Computed values

Compound; Space group; Theory; Result; measured
Tl₃Ac₂SbTe₆; C2/m; r2SCAN+rVV10; "nearest neighbours (Sb–Te) 3.11 Å; nearest neighbours (Ac–Te) 3.31 Å; nearest neighbours (Tl–Te) 3.42 Å"; -
Co₆NiPt; C2/m; DFT-r2SCAN; "magnetisation 1.58 T; spin polarisation at Fermi level -65 %"; -
CsInThBr₆; P3̄1c; r2SCAN+rVV10; volume 41 Å³ per atom; -
LaMg₅Ni; Cmcm; DFT-r2SCAN; "width of hyperbolic range 0.00 eV; mean interband ε2 from 800 to 2500 nm 56"; -
Cd₂FeI₆; C2/m; r2SCAN+U+rVV10; sizes of spin moments (with spin-orbit coupling, Fe) 3.66 μB; -
V₆InSb; Pm3̄; DFT-r2SCAN; "mean Bader charge (V) 0.42 e; mean Bader charge (In) -1.10 e; mean Bader charge (Sb) -1.41 e"; -
hexagonal BaTiO3; P63/mmc; r2SCAN shifted to the HSE06 gap; "refractive index at long wavelengths 2.22; electronic permittivity 4.94; refractive index at 589 nm 2.31; birefringence at long wavelengths 0.027; birefringence at 589 nm 0.031; Abbe number 19"; "refractive index = 2.2 (hexagonal, mean index); BaTiO3 (P4mm): electronic permittivity = 5.8 (square of refractive index); BaTiO3 (phase not stated): size of the birefringence = 0.056 (single crystal, at 546 nm, flux-grown, ferroelectric phase)"
C₁₃H₂₂B₂N₂Zn; P1̄; r2SCAN+rVV10; energy of formation -0.1 eV per atom; -
Ti₅Sn₃N; P6₃/mcm; DFT-r2SCAN; "electrons per atom (filled shells, N 2p) 4.1; band centre from the Fermi level (filled shells, N 2p) -5.00 eV"; -
RbPa2Br8; P-1; r2SCAN+rVV10; energy of formation -1.7 eV per atom; -
CaSc3(BO3)4; R32; DFT-r2SCAN; "states at the Fermi level per eV per atom of its element (Ca 3d) 0.044; states at the Fermi level per eV per atom of its element (Sc 3d) 0.063; states at the Fermi level per eV per atom of its element (B 2p) 0.011; states at the Fermi level per eV per atom of its element (O 2p) 0.55"; -
TiVF₆; R3̄; r2SCAN+U; "Curie temperature 76 K; mean field temperature 88 K; Curie Weiss temperature 88 K; magnon bandwidth 22 meV; spin wave stiffness 104 meV Å²; exchange stiffness 1.1 pJ/m"; -
SrAg₂Sb₂; I4/mmm; r2SCAN+rVV10; "interband ε2 (0.5 eV) 14; interband ε2 (0.75 eV) 15; interband ε2 (1 eV) 17; interband ε2 (1.25 eV) 17; interband ε2 (1.5 eV) 20; interband ε2 (2 eV) 9.7"; -
EuV₂O₂F₈; P1̄; r2SCAN+rVV10; "magnetisation 0.50 T; spin polarisation at Fermi level 100 %"; -
La5Ni5Zn2; C2/m; DFT-r2SCAN; "colour CIELAB (L*) 79; colour CIELAB (a*) 0.00; colour CIELAB (b*) -1; colour CIELAB (C*) 1"; -
C12H14FeN4O6; P-1; r2SCAN+rVV10; energy of formation -0.4 eV per atom; -